Computed values

Calculations on In3Ga2P3As2 (R3m) (at 2 GPa) with DFT-PBE yield a mean atomic volume of 24.8 A^3/atom.
With DFT-PBE, we obtain for YAl3B2N6 (P3m1) a mean atomic volume of 10.1 A^3/atom.
Calculations on Sn4C3Ge (#156) ((11-20) biaxial strain, ε = -1.2%) with DFT (LDA) yield a mean atomic volume of 17.4 A^3/atom.
Calculations on Au2ScGaS4 (#164) with r2SCAN+D3(BJ) yield a mean atomic volume of 21.0 A^3/atom.
Calculations on Zr4AlN3 (#194) with PET-OMat-S (machine-learned potential) yield a mean atomic volume of 14.3 A^3/atom.
Calculations on HgZnS2 (#156) with DFT (r2SCAN) yield a mean atomic volume of 22.7 A^3/atom.
With PET-OMat-S+D3(BJ) (machine-learned potential), we obtain for Be2AsI (#156) a mean atomic volume of 20.8 A^3/atom.
Calculations on RhCo3 (#187) (under 20 GPa) with PET-OMat-S (machine-learned potential) yield a mean atomic volume of 10.6 A^3/atom.